Calculations on a C atom (bonded to 2 H, O and C; one of 3 alike) of intact adsorbed (3-aminopropyl)triethoxysilane on a-Al2O3 with OH coverage of 7.2 nm⁻² (adsorbed at an areal density of 0.45/nm²) with HSE06 ΔSCF on r²SCAN+rVV10 geometries (remark: its lab check passed, but had no case like this; one small patch, and a learned potential made the glass; the surface is metastable, as it has a lower form) yield a core-level C 1s binding energy (from the vacuum level of the adsorbate-free surface, calibrated to one measured line) of 291.84 eV. Calculations on a C atom (in C3H5O2; bonded to 2 O and C) of reacted EtCOOH (split into C3H5O2 (on Hf) and H (on O)) on HfO2(-111) (monoclinic, clean surface) (adsorbed at an areal density of 0.76/nm²) with r²SCAN ΔSCF on r²SCAN+rVV10 geometries (remark: its lab check passed, but had no case like this; other products may be lower; less sure, as electrons probably drifted into a level that the hole pulls down) yield a core-level C 1s binding energy (from the vacuum level of the adsorbate-free surface, calibrated to one measured line) of 293.83 eV. Calculations on a C atom (in a molecule with no bond to the surface; bonded to 3 H and Si; one of 3 alike) of intact adsorbed SiMe3(OH) on a-SiO2 with OH coverage of 4.1 nm⁻² (adsorbed at an areal density of 0.69/nm²) with r²SCAN ΔSCF on r²SCAN+rVV10 geometries (remark: its lab check passed, but had no case like this; one small patch, and a learned potential made the glass; the surface is metastable, as it has a lower form) yield a core-level C 1s binding energy (from the vacuum level of the adsorbate-free surface, calibrated to one measured line) of 289.42 eV. Calculations on a C atom (in CH3O; bonded to 3 H and O) of the adsorbed product of the step OH* + MeOH → OMe* + H2O on hydroxylated anatase TiO2(001), with 4.7 terminal OH per nm² (coverage 0.78 per nm²) with r²SCAN ΔSCF on r²SCAN+rVV10 geometries (remark: the real surface's full reconstruction is left out; the product may have lower forms) yield a core-level C 1s binding energy (from the vacuum level of the adsorbate-free surface, calibrated to one measured line) of 291.66 eV.